Computed values

r2SCAN meta-GGA gives Ti2ZrMoC4 (R3m) a density of electronic states g(E) within roughly 0.2 eV on either side of the Fermi level of 0.253 states/eV per atom.
DFT (PBEsol) gives AlIrZrMg(110) surface (F-43m) (d_slab = 6.8 Å) a calculated band gap of 0.0 eV.
HSE06 hybrid DFT gives Ni₄ScAs₂(001) surface (P4₂/mnm) (d_slab = 3.7 Å) a calculated band gap of 0.0 eV.
DFT-LDA gives a two-dimensional structure of ReMoS₃Se (P2/m) (layer count 2) a work function φ of 4.5 eV.
SG4 gives Al₆Cu₃Rh (P3m1) a density of electronic states g(E) within roughly 0.2 eV on either side of the Fermi level of 0.187 states/eV per atom.
HSE03 predicts that K replacing Sr (K_{Sr}) (12-fold site) in Pt₄Sr₃Ge₂ (C2/m) (on 1 of 9 sublattice sites) has a density of electronic states g(E) within roughly 0.4 eV on either side of the Fermi level of 0.373 states/eV per atom.
DFT (PBEsol) predicts that NbRhO₄ (P2/c) has a lowest ω_opt(Γ) (< 0 if imaginary) of 119.8 cm-1.
vdW-DF2 predicts that Ag replacing Zn (Ag_{Zn}) (site 4 of 5) in 15R-ZnS (R3m) (on 1 of 15 sublattice sites) has a calculated largest eigenvalue gap in the neighborhood of the Fermi level of 2.075 eV and a calculated gap between the highest occupied and lowest unoccupied levels of 0.000 eV. Experiment gives ZnS (phase not stated) a band gap of 3.8 eV (n-type).
HSE06 hybrid DFT predicts that the neutral As vacancy (V_{As}) (next to 3 Pd and 6 Y) in PdYAs (P31m) (27-atom cell, chemical potentials of the pure elements) (remark: doubtful: it includes the strain energy of another functional's geometry) has an E_form of 4.6 eV.
r²SCAN+rVV10 gives the neutral Se vacancy (V_{Se}) (next to 4 Pb and 2 Sn) in Sn₂Pb₂MgSe₅ (Imm2) (30-atom cell, chemical potentials of the pure elements) an E_form of 2.3 eV.
r2SCAN meta-GGA gives TaCs₂Br₂I₄(110) surface (C2/m) (d_slab = 12.9 Å) a work function φ of 3.7 eV.
HISS predicts that the (010) surface of Co4Pt3Ni (Immm) (3.7 Å film) (remark: doubtful: it includes the strain energy of another functional's geometry) has a surface energy σ of 1.8 J/m^2.
r2SCAN meta-GGA gives a neutral Pt vacancy (site 2 of 3) in Ca2Pt4Zn3Ga (P-4m2) (30-atom cell) an avg. 1NN radial relaxation around the defect (+ outward, − inward) of -0.202 angstrom and a maximum displacement of a host atom from its unrelaxed position of 0.208 angstrom.
r2SCAN meta-GGA predicts that RuBaP(100) surface (P4/nmm) (d_slab = 6.0 Å) has a calculated band gap of 0.0 eV.
SOGGA gives the (11-20) surface of NaCd4As3 (R-3m) (4.4 Å film) an electron affinity (EA) of 3.8 eV.
HSE06 hybrid DFT predicts that Nb₂TiGe₆ (C222) has a density of electronic states g(E) within roughly 0.4 eV on either side of the Fermi level of 0.260 states/eV per atom.
rev-vdW-DF2 gives Sb substituting for Sn (4-fold site) in Sr2Ag4GaSn3 (C222) (1 in 9) (remark: doubtful: it includes the strain energy of another functional's geometry) a substitution energy of -0.1 eV.
SG4 gives SrMgCu2Ga2 (P-3m1) (remark: doubtful: it includes the strain energy of another functional's geometry) a formation enthalpy of -0.3 eV atom⁻¹.
optPBE-vdW predicts that the neutral N vacancy (V_{N}) (site 2 of 2) in Ti₅ScN₆ (C2/m) (36-atom cell, chemical potentials of the pure elements) (remark: doubtful: it includes the strain energy of another functional's geometry) has an E_form of 3.1 eV.
DFT (PBEsol) gives the (11-20) surface of Sc4GaC2Sb (P-6m2) (8.3 Å film) a surface energy σ of 1.4 J/m^2.
r²SCAN+D3(BJ) gives a neutral Te interstitial in TiSn3S6Te2 (P3m1) (36-atom cell, from the pure elements) (remark: doubtful: the cells may differ in a second way, such as a distortion that only some of them made, so their differences needn't come from the stated change) an E_form of 1.9 eV.
DFT-LDA gives WTaN₂ (Cmc2₁) a density of electronic states g(E) within roughly 0.2 eV on either side of the Fermi level of 0.421 states/eV per atom.
r2SCAN meta-GGA gives Co3NiAl3 (R3m) (remark: doubtful) a cell volume per atom of 12 A^3/atom.
HSE06 hybrid DFT gives the (11-20) surface of ZnO (R3m) (9.7 Å film) a surface energy σ of 1.0 J/m^2.